An O atom (neighbours Zn at 2.07 Å (which has 4 O), In at 2.14 Å (6 O), In at 2.18 Å (6 O), In at 2.18 Å (6 O)) in amorphous In-Zn oxide (In:Zn = 1:3) (defect-free, quenched sample 4, 1 eV broadening, energy scale calibrated to ZnO's measured peak) was studied in r2SCAN with a full core hole (remark: such values missed their lab check; a learned potential made the glass), where its onset of the O K-edge absorption (where the cross-section reaches 0.25 Mb) equals 531.91 eV, its centroid of the O K-edge absorption (over 528 to 548 eV) equals 538.32 eV, its peak energy of the O K-edge absorption (1st of 4 peaks) equals 534.1 eV, its peak energy of the O K-edge absorption (2nd of 4 peaks) equals 538.2 eV, its peak energy of the O K-edge absorption (3rd of 4 peaks) equals 540.1 eV and its peak energy of the O K-edge absorption (4th of 4 peaks) equals 545.3 eV.
Within r2SCAN+rVV10, SiMe3(OH) adsorbed on bare W(110) (molecular adsorbate, areal density 0.88 nm⁻²) (remark: this method missed its lab check) is found to have an adsorption energy (negative if bound) of -1.24 eV.
An O atom (neighbours Ga at 1.88 Å (which has 4 O), Ga at 1.90 Å (4 O), In at 2.12 Å (5 O); 2.72 Å from the defect) at an O vacancy (charge +1; the missing O was bonded to 2 In and 2 Ga; nearest metals In at 2.0 Å, Ga at 2.1 Å, Ga at 2.3 Å, In at 2.6 Å and Zn at 2.9 Å) in InGaZnO4 with an amorphous structure was studied in HSE06 on r2SCAN geometries (remark: not checked against measurements; a learned potential made the glass; it may ionize in a larger cell; this form is never the stable one in HSE06), where its isotropic ¹⁷O hyperfine coupling equals -136 MHz, its principal ¹⁷O hyperfine value (smallest in size) equals -122 MHz, its principal ¹⁷O hyperfine value (middle in size) equals -123 MHz and its principal ¹⁷O hyperfine value (largest in size) equals -164 MHz.
Within ωB97M-V/SMD//B3LYP-D4, Si–N bond cleavage in Si(NH2)F2-NHSiH3 (silicon nitride cluster model) via acid hydrolysis with aqueous H3O⁺ (3 additional explicit water molecules, 1 M etchant, associative mechanism) (remark: this method missed its lab check; probably overstates the barrier, as another protonated group would leave first; ωB97M-V's Si-N barriers are far below those from measured etch rates) is found to have a Gibbs energy barrier at 25 °C (largest rise from the reactants or any minimum reached first) of 42.5 kJ/mol and a log10 of the Eyring rate per bond in s⁻¹ (25 °C, 1 mol/L of etchant) of 5.3.
Within r2SCAN+SOC + Boltzmann transport with a constant mean free path, La3HfSb5 (space group P63/mcm) (r2SCAN-relaxed structure) (remark: the same calculation in r2SCAN missed its lab check; without dispersion, so weakly bound layers or chains may lie too far apart; may not be converged; so anisotropic that a polycrystal's value can lie far from the mean) is found to have an ordinary weak-field Hall coefficient at 295 K (negative if electron-like) (field along a) of 11.2 ×10⁻¹⁰ m³/C, an ordinary weak-field Hall coefficient at 295 K (negative if electron-like) (field along c) of 26.7 ×10⁻¹⁰ m³/C and an ordinary weak-field Hall coefficient at 295 K (negative if electron-like) (averaged over directions) of 16.4 ×10⁻¹⁰ m³/C.
The recoil ejection of F from the surface of fluorinated α-Al2O3(0001), with 15.3 bridging F per nm² (one trajectory with 9.357 eV imparted along the outward normal to the topmost atom, F, held to the surface by 2 F-Al bonds, 1.37 nm² surface cell at 0 K) was studied in r2SCAN molecular dynamics, where its force pulling the F back (at 5.65 fs) equals 3.83 eV/Å, its force pulling the F back (at 11.98 fs) equals 3.91 eV/Å, its force pulling the F back (at 18.1 fs) equals 3.18 eV/Å, its force pulling the F back (at 26.81 fs) equals 2.35 eV/Å, its force pulling the F back (at 37.33 fs) equals 1.42 eV/Å and its force pulling the F back (at 49.78 fs) equals 0.76 eV/Å.
Within r2SCAN ΔSCF, the fluorine-vacancy pair (F_O–V_O) in ordered Hf0.5Zr0.5O2 (space group Pc) (polar orthorhombic phase, Hf and Zr in alternate (001) planes, charge +1, on the O site with 2 Hf at 2.12 to 2.24 Å and 2 Zr at 2.15 to 2.26 Å and the O site with 2 Hf at 2.04 to 2.13 Å and 1 Zr at 2.17 Å, atom: F with 2 Hf at 2.15 to 2.28 Å, 1 Zr at 2.31 Å and 5 O at 2.49 to 2.71 Å, part of the defect) (remark: such values missed their lab check, which had only other elements) is found to have a core-level F 1s binding-energy shift (relative to F on O's site at charge +1) of -0.07 eV, an initial-state part of the F 1s shift (relative to F on O's site at charge +1) of -0.06 eV and a final-state (screening) part of the F 1s shift (relative to F on O's site at charge +1) of -0.01 eV.
V_O defect in the interface region of a-ZrO2 on a-Al2O3 (0.3 Å deep in the a-Al2O3 layer measured from interface 2, bonded to 1 Al and 2 Zr) was studied in DFT-HSE06 (remark: one site in one model), where its net spin moment (charge state 0) equals 0.00 μB and its shortest distance across the vacancy, Al-Zr (charge state 0) equals 3.09 Å.
the reactant complex (RC) of MoF6(g) + cyclo[NHSiH2NHSiH2](g) → Mo(NHSiH2NHSiH2F)F5(g) (singlet; second reactant: a molecular model of a silazane ring of two Si; surface modeled: silicon nitride) was studied in ωB97M-V//ωB97X-D3(BJ) (remark: not checked against measurements; a structure keeps a stray imaginary mode), where its enthalpy at 298 K relative to the separated reactants equals -36.4 kJ/mol.
Within DFT-PBEsol, antipolar orthorhombic (Pbca) Hf0.5Zr0.5O2 with Be on 9.38% of the cation sites and compensating vacancies on 4.69% of the O sites (stress-free, one quasi-random Zr15Hf14Be3O61 cell) (remark: not checked against measurements) is found to have an energy relative to the polar Pca21 phase of -16.8 meV per formula unit.
A hydroxyl's O at interstitial H (charge -1; with two electrons trapped on metals) in Ga2O3 with an amorphous structure was studied in HSE06 on r2SCAN geometries (remark: such values missed their lab check; a learned potential made the glass; most sites include a lasting rearrangement of the glass; most sites are probably less stable than at charge +1), where its size of the quadrupole coupling C_Q of ¹⁷O (mean over 16 sites) equals 6.36 MHz, its size of the quadrupole coupling C_Q of ¹⁷O (lowest of 16 sites) equals 3.87 MHz, its size of the quadrupole coupling C_Q of ¹⁷O (highest of 16 sites) equals 7.54 MHz and its scatter (1σ) of the size of the quadrupole coupling C_Q of ¹⁷O (over 16 sites) equals 0.98 MHz.
Within optB86b-vdW on r2SCAN geometries, silicon substituting for nitrogen in Ta2N (space group P-31m) (energetically preferred inequivalent site, rich-limit μ set by the bulk elements or by vacancies forming spontaneously, secondary compounds excluded) (remark: not checked against measurements) is found to have a solution energy (Ta-rich, Si from bulk Si) of 2.16 eV and a solution energy (N-rich, Si from bulk Si) of 5.25 eV.